Computed values

* tetragonal Al5Cu4Fe (space group P4/mmm), (1 0 1)-oriented surface, 11.5 Å film: r2SCAN (remark: doubtful) electronic density of states near the Fermi level (within about 0.2 eV) 0.345 states/eV per atom
* YRu2Si2 (space group I4/mmm): r2SCAN electronic density of states near the Fermi level (within about 0.2 eV) 0.463 states/eV per atom
* B20 AlPt, (0 0 1)-oriented surface, 7.4 Å film: PBEsol electronic density of states near the Fermi level (within about 0.2 eV) 0.339 states/eV per atom
* hexagonal C2MoTi (space group P-6m2): PBEsol electronic density of states near the Fermi level (within about 0.2 eV) 0.397 states/eV per atom, average Fermi velocity 5.739 10⁵ m/s
* orthorhombic GeMoSi (space group Pnma), (1 0 0)-oriented surface, 9.3 Å film: PBEsol electronic density of states near the Fermi level (within about 0.2 eV) 0.530 states/eV per atom
* Ni, (1 1 1)-oriented surface, 6.1 Å film: LDA (VWN) electronic density of states near the Fermi level (within about 0.2 eV) 2.039 states/eV per atom, degree of spin polarisation around E_F -83.22 %, largest on-site spin moment 0.712 μB
* tetragonal CN4Zr5 (space group I4/mmm), (1 1 0)-oriented surface, 9.2 Å film: LDA electronic density of states near the Fermi level (within about 0.2 eV) 0.327 states/eV per atom
* orthorhombic LaSi (space group Cmcm), (1 0 0)-oriented surface, 6.9 Å film: PBE electronic density of states near the Fermi level (within about 0.2 eV) 0.865 states/eV per atom
* orthorhombic O4TiV (space group Cmmm), (0 1 0)-oriented surface, 6.5 Å film: PBEsol electronic density of states near the Fermi level (within about 0.2 eV) 0.245 states/eV per atom, degree of spin polarisation around E_F 97.40 %, largest on-site spin moment 0.969 μB
* cubic Sn3Y (space group Pm-3m), (1 1 1)-oriented surface, 5.3 Å film: PBEsol+SOC (remark: doubtful) electronic density of states near the Fermi level (within about 0.2 eV) 0.516 states/eV per atom
* D019 Al3Y (space group P63/mmc), (0001)-oriented surface, 9.1 Å film: PBE electronic density of states near the Fermi level (within about 0.2 eV) 0.682 states/eV per atom
* RuSi3W2Zr3, slab cut parallel to the (010) plane, about 12 Å thick ({10-10} on the underlying hexagonal axes), with Pt for the outermost Si: PBE electronic density of states near the Fermi level (within about 0.2 eV) 0.707 states/eV per atom
* monoclinic PdPtTe2 (space group C2/m): PBEsol electronic density of states near the Fermi level (within about 0.2 eV) 0.514 states/eV per atom
* orthorhombic Al4Cu (space group Immm), (0 1 0)-oriented surface, 7.7 Å film: PBE (remark: doubtful) electronic density of states near the Fermi level (within about 0.2 eV) 0.392 states/eV per atom
* NTa, slab cut parallel to the (10-10) plane, about 7 Å thick, with V for the outermost Ta: LDA electronic density of states near the Fermi level (within about 0.2 eV) 0.586 states/eV per atom
* tetragonal Cu2Sb2Sr (space group P4/nmm), (1 1 0)-oriented surface, 9.0 Å film: WC electronic density of states near the Fermi level (within about 0.2 eV) 0.429 states/eV per atom
* B32 NaTl, (0 0 1)-oriented surface, 5.8 Å film: PBE (remark: doubtful) electronic density of states near the Fermi level (within about 0.2 eV) 1.003 states/eV per atom
* orthorhombic TaW6 (space group Fmmm), (0 1 0)-oriented surface, 4.5 Å film: r2SCAN (remark: doubtful) electronic density of states near the Fermi level (within about 0.2 eV) 1.023 states/eV per atom
* orthorhombic GeSi3W2 (space group Amm2), (0 1 0)-oriented surface, 6.9 Å film: PBEsol electronic density of states near the Fermi level (within about 0.2 eV) 0.653 states/eV per atom
* orthorhombic CoGe2Pd (space group Pmn21): revPBE electronic density of states near the Fermi level (within about 0.2 eV) 0.369 states/eV per atom
* monoclinic Ni3Pd (space group P21/m): PBEsol electronic density of states near the Fermi level (within about 0.2 eV) 1.636 states/eV per atom, degree of spin polarisation around E_F -78.83 %, largest on-site spin moment 0.697 μB
* YCI (space group C2/m), sheet, 1 layer: optB88-vdW electronic density of states near the Fermi level (within about 0.2 eV) 0.307 states/eV per atom
* tetragonal Ge4Pt (space group P4/nbm), (1 0 1)-oriented surface, 7.6 Å film: PBEsol electronic density of states near the Fermi level (within about 0.2 eV) 0.300 states/eV per atom
* NaCl-type PSn, (0 0 1)-oriented surface, 22.4 Å film: revPBE electronic density of states near the Fermi level (within about 0.2 eV) 0.405 states/eV per atom